DFT results

LaBi3S8 [Cm] | hybrid DFT (HSE06) | calculated minimum direct band gap: 1.91 eV
monoclinic Co<sub>2</sub>SbTe<sub>2</sub>Se [#14] | DFT (r2SCAN) | shear modulus: 58 GPa | Young's modulus of elasticity: 143 GPa
hexagonal SnRaO<sub>3</sub> [#194] | r²SCAN+rVV10 | bulk elastic modulus: 119 GPa
monoclinic AlPt<sub>5</sub>Fe<sub>3</sub> [#5] | DFT (r2SCAN) | shear modulus: 67 GPa | Young's modulus of elasticity: 181 GPa